Q: What does HISS + one-dimensional multiphonon theory with HSE06 coupling give for Cr on a lattice site in diamond-cubic germanium (Fd-3m) (M_tot = 2 μ_B at q = 0, M_tot = 3 μ_B at q = -1) (remark: may be a broken-symmetry spin state; the carrier changes its orbital on the way; from an extrapolated curve; other routes probably dominate; such values missed their lab check badly, and real capture can be far faster)?
A: The electron-capture cross section of the 0 charge state at 300 K, direct multiphonon process is 2.2e-22 cm².

Task: estimate the DFT (r2SCAN) result for the Zn_Cu-C_i pair in copper (Cu) (Fm-3m) (supercell with 108 lattice sites) (remark: not checked against measurements).
Answer: E_bind for the most energetically favourable geometry found (positive if bound) 0.006 eV

Task: estimate the ωB97M-V//ωB97X-D3(BJ) result for gaseous AlH3(OMe2) (name: (dimethyl ether)trihydridoaluminium) (remark: not checked against measurements).
Answer: IE_v 9.93 eV and adiabatic ionization potential 8.70 eV

Q: What does HSE06 on r²SCAN geometries give for aluminium oxide (Al2O3) (R-3c) (α-Al2O3 structure type, shear plane (0001), shear direction [-1100], other σ_ij = 0) (remark: past the first instability in r2SCAN; on a coarse k-mesh that may miss the band edges)?
A: The bandgap at the r2SCAN peak stress is 6.93 eV.